Calculated properties

## KZn2Ge2 [I4/mmm, #139]
DFT-r2SCAN results
average Bader charge of K: 0.73 e
average Bader charge of Zn: 0.22 e
average Bader charge of Ge: -0.58 e

## orthorhombic-I HfO2
DFT-r2SCAN results
average Bader charge of Hf: 2.74 e
average Bader charge of O: -1.37 e

## ZrTaAl4 [F-43m, #216]
DFT-r2SCAN results
average Bader charge of Zr: 1.14 e
average Bader charge of Ta: -0.04 e
average Bader charge of Al: -0.27 e

## C4H16Mn2N2O14P2 [P2_1/c, #14]
r2SCAN+U+rVV10 results
average Bader charge of N: -1.18 e
average Bader charge of H: 0.45 e
average Bader charge of Mn: 1.60 e
average Bader charge of C: 1.04 e
average Bader charge of P: 3.86 e
average Bader charge of O: -1.42 e

## Ti4GaCN2 [P6_3/mmc, #194]
DFT-r2SCAN results
average Bader charge of Ti: 1.64 e
average Bader charge of Ga: -1.01 e
average Bader charge of C: -1.90 e
average Bader charge of N: -1.83 e

## La2RhGa2 [C2/m, #12]
DFT-r2SCAN results
average Bader charge of La: 1.35 e
average Bader charge of Rh: -1.28 e
average Bader charge of Ga: -0.71 e

## PaUAs4 [P4mm, #99]
DFT-r2SCAN results
average Bader charge of Pa: 1.83 e
average Bader charge of U: 1.70 e
average Bader charge of As: -0.88 e

## Ag2CuTeSe4 [I-4, #82]
r2SCAN+rVV10 results
average Bader charge of Ag: 0.33 e
average Bader charge of Cu: 0.46 e
average Bader charge of Te: 0.77 e
average Bader charge of Se: -0.47 e

## TaNb5C4 [C2/m, #12]
DFT-r2SCAN results
average Bader charge of Ta: 1.98 e
average Bader charge of Nb: 1.14 e
average Bader charge of C: -1.92 e

## Sm2SnS5 [Pbam, #55]
DFT-r2SCAN results
average Bader charge of Sm: 1.96 e
average Bader charge of Sn: 1.70 e
average Bader charge of S: -1.12 e

## LaPdSb [P63/mmc]
r2SCAN+rVV10 results
average Bader charge of La: 1.61 e
average Bader charge of Pd: -0.84 e
average Bader charge of Sb: -0.77 e

## Ti6NiPd5 [C2/m, #12]
DFT-r2SCAN results
average Bader charge of Ti: 1.24 e
average Bader charge of Ni: -1.03 e
average Bader charge of Pd: -1.29 e

## Hf4VBi2 [I4/mcm, #140]
DFT-r2SCAN results
average Bader charge of Hf: 0.94 e
average Bader charge of V: -1.21 e
average Bader charge of Bi: -1.27 e

## MnZr4(PO4)6 [R-3, #148]
r2SCAN+U results
average Bader charge of Mn: 1.63 e
average Bader charge of Zr: 2.82 e
average Bader charge of P: 3.91 e
average Bader charge of O: -1.52 e

## Bi2CoO3(SO4) [Pbcm, #57]
r2SCAN+U+rVV10 results
average Bader charge of Bi: 1.99 e
average Bader charge of Co: 1.41 e
average Bader charge of S: 4.03 e
average Bader charge of O: -1.35 e

## TeS7Br2 [Pnma]
r2SCAN+rVV10 results
average Bader charge of Te: 1.12 e
average Bader charge of S: -0.04 e
average Bader charge of Br: -0.43 e